Formula	Space group	Case	Functional	Surface formation energy [J/m^2]
NbMn₂	P6₃/mmc	(213̄0) facet	DFT (r2SCAN)	2.4
Zr₆CN₂	C2/m	(100) facet	DFT (r2SCAN)	2.3